Calculated properties

formula	space group	system	theory	result	experimental value
tetragonal CaMn2Si2 (calcium manganese silicide)	I4/mmm	-	r2SCAN meta-GGA	E_f -0.49 eV per atom	-
orthorhombic Rb2As3 (rubidium arsenide)	Fmmm	-	HSE06 with spin-orbit coupling	theoretical bandgap 0.93 eV	-
B1 lanthanum nitride	-	-	r2SCAN meta-GGA	E_f -1.52 eV per atom	formation enthalpy = -72 kcal/mol, or -1.56 eV/atom (NaCl type)
YMg2	Fd-3m	-	G0W0@r2SCAN	inelastic lifetime τ of 2 eV electrons in the G0W0 approximation 3.4 fs; G0W0 electron inelastic mean free path at 2 eV 1.3 nm; G0W0 electron inelastic mean free path at 5 eV 0.4 nm; G0W0 hole lifetime at 2 eV 2.1 fs; hole λ_inel (2 eV, G₀W₀) 1.2 nm	-
tetragonal Cu2AlBSe4	I-4	-	r2SCAN meta-GGA	a-axis lattice thermal conductivity at room temperature (r2SCAN, phonon BTE) 4.87 W/m·K; lattice contribution to the thermal conductivity along b at room temperature (Boltzmann transport, r2SCAN meta-GGA) 4.87 W/m·K; κph ∥ c (300 K, BTE, r2SCAN) 5.37 W/m·K; phonon mean free path at which the normalized cumulative κL reaches 0.5 (BTE with r2SCAN, T = 300 K) 112.2 nm; lattice contribution to the thermal conductivity at room temperature (directional average, single isotope per element, r2SCAN + BTE) 5.12 W/m·K; fractional four-phonon contribution to the inverse lifetime of heat-carrying phonons at room temperature from Boltzmann transport theory at the r2SCAN level 8.6 %	-
trigonal Zr5Cl4 (zirconium chloride)	P-3m1	-	r2SCAN meta-GGA	plasma frequency along the a axis 2.63 eV; b-axis plasma energy ħω_p 2.63 eV; Drude plasma frequency for E ∥ c 0.00 eV	-
orthorhombic BaIn2Te4 (barium indium telluride)	Cccm	(011) surface	r2SCAN+rVV10	E_vac − E_VBM 5.75 eV	-
orthorhombic Cu2HgSiSe4	Pmn2_1	-	r2SCAN meta-GGA	bulk modulus B0 66 GPa	-
Ba2PdCu	P63/mmc	-	r2SCAN+rVV10	ρ 5.11 g/cc; E_compound − E_competing phases 13 meV per atom; atomization energy per atom 3.56 eV per atom; DOS at the Fermi level 0.96 per eV per atom	-
triclinic Y4Ta19Bi4Sb6O4	P1	-	r2SCAN+rVV10	bulk modulus B0 136 GPa	-
tetragonal TaNb2N4 (tantalum niobium nitride)	P4/mmm	-	DFT (PBEsol)	shear elastic modulus 197 GPa; elastic modulus 492 GPa	-
monoclinic Na2AgPS4	P2_1	-	r2SCAN meta-GGA	E_compound − E_competing phases 30 meV per atom	-
tetragonal Cu3GaTe4 (copper gallium telluride)	I-42m	spin-orbit: if heavy	the bands' velocities (r2SCAN, with PBEsol's spin-orbit correction)	Drude plasma frequency calculated with r2SCAN 3.47 eV	-
Th4OsCSb2	P-3m1	(10-12) surface	r2SCAN meta-GGA	electron work function 3.28 eV	-
trigonal Pt2Rh3O6 (platinum rhodium oxide)	P-3m1	(0001) surface	r2SCAN+D4	electron work function 7.10 eV	-
monoclinic Cs2BaW2O8 (cesium barium tungsten oxide)	C2/c	(311) surface	r2SCAN meta-GGA	surface energy per unit area 0.27 J/m^2	-